Crystal & Case & Theory & Remark & Result \\
\hline
pristine W(110) & reaction MoOCl4 → MoOCl3* + Cl* at a full inhibitor layer of butanal (bound by butanal → C4H7O* + ½ H2; 4.0 per nm²), 1.48 nm² surface unit cell & r²SCAN+rVV10 & not checked against measurements; a product has no bond to the surface, and might desorb; the inhibitors move aside, over an unknown barrier & ΔE, separated reactants → adsorbed products -1.87 eV \\
bare (100) face of TiN & reaction EtOH → OEt* + H* (by O-H scission, with the H going to the surface's N; EtOH = ethanol), 1.16 nm² surface unit cell & r²SCAN+rVV10 & not checked against measurements & ΔE, separated reactants → adsorbed products -0.86 eV \\
reaction Ni(CH2CHCH2)(Cp)* → Ni(cyclo[CCHCHCHCH])(CH2CHCH2)* + H* on Al/Ni-terminated NiAl(110) precovered with 12.8 Al per nm² & 0.94 nm² surface supercell & r²SCAN+rVV10//rev-vdW-DF2 & this method puts whole depositions too far uphill; the surface itself rearranges; an adsorbed state may be short-lived & energy of reaction with all species adsorbed separately -1.12 eV \\
decomposition of surface-bound SiI$_{2}$CH$_{3}$ to surface-bound CH$_{3}$ and SiI$_{2}$ on silicon-terminated C54-TiSi$_{2}$(111) & - & r²SCAN+rVV10//rev-vdW-DF2 & not checked against measurements & energy of reaction with all species adsorbed separately 0.30 eV \\
bond scission of adsorbed CC(O)CO that gives CC(C)O* and O* on molybdenum (111) & - & RPBE//rev-vdW-DF2 & not checked against measurements & energy of reaction with all species adsorbed separately -0.70 eV \\
scission of surface-bound CH$_{3}$NC(CH$_{3}$)NCH into surface-bound CH$_{3}$CNCH$_{3}$ and HCN on Ru(10$\bar{1}$1) & - & r²SCAN+rVV10//rev-vdW-DF2 & not checked against measurements & energy of reaction with all species adsorbed separately -0.55 eV \\
Pt(111) with 0.9 O per nm² on its terrace & etch step *Pt + *O → PtO(g) (the Pt is an adatom, and takes O from the terrace), 1.07 nm² cell & rev-vdW-DF2//r²SCAN+rVV10 & not checked against measurements; its electronic state is in doubt; the open-shell product is less sure & reaction energy to the separated products 3.55 eV; desorption energy of the gas-phase product from its most stable adsorbed configuration found 3.91 eV \\
Si(100)-(2×1), with one Cl on each dimer atom & reaction Cl* + aniline → NHPh* + HCl, 1.18 nm² cell & HSE06-D3(BJ)//r²SCAN+rVV10 & not checked against measurements & ΔE, separated reactants → adsorbed products 0.08 eV; ΔE$_{rxn}$ (separated reactants → separated products) 0.32 eV; by-product desorption energy 0.24 eV \\
amorphous SiO$_{2}$ with 4.1 OH/nm² & reaction [C2H3O2]* + Ru(chd)(CO)3 → [C2H3O2]Ru(chd)(CO)2* + CO (Ru(chd)(CO)3 = tricarbonyl(1,3-cyclohexadiene)ruthenium) at a full inhibitor layer of acetic acid (bound by AcOH + OH* → C2H3O2* + H2O; 3.4 per nm²), less one molecule per cell,, 1.45 nm² surface unit cell & HSE06-D3(BJ)//r²SCAN+rVV10 & not checked against measurements; one patch of a glass that a learned potential made; the slab has a lower form & ΔE, separated reactants → adsorbed products 0.64 eV; ΔE$_{rxn}$ (separated reactants → separated products) 0.91 eV \\
the reaction CH2C(C)CH2* → CH2CCH2* + C* on Al-terminated θ-CuAl2(001) & - & r²SCAN+rVV10//rev-vdW-DF2 & not checked against measurements; the surface itself rearranges & energy of reaction with all species adsorbed separately 0.55 eV \\
otherwise H-covered Si(001)-2×1, with one Sn atom as the first atom's partner in its dimer & reaction Cl* + H* → HCl(g) (recombinative desorption) at neighbouring atoms of two dimers in one row (Si-Cl and Si-H), 2.36 nm² cell & r²SCAN+rVV10 & not checked against measurements & reaction energy to the separated products 3.15 eV \\
*SiH$_{3}$CH$_{3}$ → *CH$_{3}$ + *SiH$_{3}$ on the Si-terminated (111) facet of CoSi$_{2}$ & - & rev-vdW-DF2 & not checked against measurements & energy of reaction with all species adsorbed separately -0.74 eV \\